{"formula": "OH-terminated amorphous SiO2 (4.1 OH nm⁻²)", "case": "reaction Co(CO)3(NO) → Co(CO)2(NO)* + CO at a full inhibitor layer of (dimethylamino)trimethylsilane (bound by SiMe3(NMe2) + H* → SiC3H9* + C2H7N; 2.8 per nm²), less one molecule per cell,, 1.45 nm² supercell", "xc": "HSE06-D3(BJ)//r2SCAN+rVV10", "remark": "not checked against measurements; from a constrained structure, not a true saddle; its electronic state is in doubt; one patch of a glass that a learned potential made; the slab has a lower form", "transition-state energy (relative to the separated reactants) [eV]": 0.79, "activation barrier (from the adsorbed state) [eV]": 1.34, "shift of the transition-state energy by the inhibitor (inhibited less uninhibited surface, each at its best site) [eV]": 0.17}
{"formula": "amorphous HfO2 with 6.7 OH per nm²", "case": "reaction Hf(NMe2)4 → HfC8H24N4(H)* (in which the surface's O-H bond parts, with what it took from the surface in brackets; Hf(NMe2)4 = tetrakis(dimethylamido)hafnium) at a full inhibitor layer of butyl(dimethylamino)dimethylsilane (bound by SiMe2(nBu)(NMe2) + H* → SiC6H15* + C2H7N; 2.5 per nm²), less one molecule per cell,, 1.19 nm² cell", "xc": "rev-vdW-DF2//r2SCAN+rVV10", "remark": "not checked against measurements; one patch of a glass that a learned potential made", "transition-state energy (relative to the separated reactants) [eV]": -0.29, "activation barrier (from the adsorbed state) [eV]": 0.12, "reaction energy (from the separated reactants to the adsorbed products) [eV]": -1.34}
{"formula": "bare (110) face of molybdenum", "case": "reaction [C3H4F3S]* + MoO2Cl2 → Cl* + [C3H4F3S]MoO2Cl at a full inhibitor layer of CF3C2H4SH (bound by CF3C2H4SH → C3H4SF3* + ½ H2; 5.9 per nm²), 1.54 nm² supercell", "xc": "optB88-vdW//r2SCAN+rVV10", "remark": "not checked against measurements; the top may be a constrained point on the way into the layer", "transition-state energy (relative to the separated reactants) [eV]": 3.26}
{"formula": "bare (111) face of copper", "case": "reaction RuO4 → RuO3* + O* at a full inhibitor layer of isopropanol (bound by iPrOH → C3H7O* + ½ H2; 3.4 per nm²), less one molecule per cell,, 1.48 nm² supercell", "xc": "r2SCAN+rVV10", "remark": "not checked against measurements", "transition-state energy (relative to the separated reactants) [eV]": -3.08, "activation barrier (from the adsorbed state) [eV]": 0.67, "shift of the transition-state energy by the inhibitor (inhibited less uninhibited surface, each at its best site) [eV]": -0.27, "reaction energy (from the separated reactants to the adsorbed products) [eV]": -3.38}
{"formula": "a-Si3N4 surface bearing 4.3 NH2 groups and 4.3 NH groups per nm²", "case": "reaction N-H* + HfCl4 → N-HfCl3* + HCl at a full inhibitor layer of (3-aminopropyl)triethoxysilane (bound by APTES → SiC9H22NO3* + H*; 1.7 per nm²), 1.16 nm² supercell", "xc": "HSE06-D3(BJ)//r2SCAN+rVV10", "remark": "not checked against measurements; its edge-sharing tetrahedra may be unusually reactive; one patch of a glass that a learned potential made; the reference layer relaxed to a lower form; the slab has a lower form", "transition-state energy (relative to the separated reactants) [eV]": -0.70, "activation barrier (from the adsorbed state) [eV]": 1.44, "shift of the transition-state energy by the inhibitor (inhibited less uninhibited surface, each at its best site) [eV]": 0.80}
{"formula": "2×1-reconstructed Ge(100) with both atoms of each dimer terminated by one H apiece", "case": "reaction Ge-H* + MoF6 → Ge-MoF5* + HF, 1.28 nm² supercell", "xc": "rev-vdW-DF2//r2SCAN+rVV10", "remark": "r2SCAN+rVV10 missed its lab check on barriers; the path was followed in a higher electronic state", "transition-state energy (relative to the separated reactants) [eV]": 0.82}
{"formula": "pristine TiN(100)", "case": "reaction [C4H6O2]H* + RuO4 → [C4H6O2]ORuO2(OH)* at a full inhibitor layer of butanoic acid (bound by nPrCOOH → C4H7O2* + ½ H2; 5.6 per nm²), 1.78 nm² supercell", "xc": "r2SCAN+rVV10", "remark": "not checked against measurements; an unconfirmed saddle", "transition-state energy (relative to the separated reactants) [eV]": 0.10}
{"formula": "bare (0001) face of ruthenium", "case": "reaction [C4H12O3Si]* + Ru(tmm)(CO)3 → [C4H12O3Si]Ru(tmm)(CO)2* + CO (Ru(tmm)(CO)3 = tricarbonyl(trimethylenemethane)ruthenium) at a full inhibitor layer of butyltrihydroxysilane (bound by Si(nBu)(OH)3 → SiC4H11O3* + ½ H2; 5.1 per nm²), 1.57 nm² supercell", "xc": "optB88-vdW//r2SCAN+rVV10", "remark": "not checked against measurements; from a constrained structure, not a true saddle", "transition-state energy (relative to the separated reactants) [eV]": 4.25, "activation barrier (from the adsorbed state) [eV]": 4.79}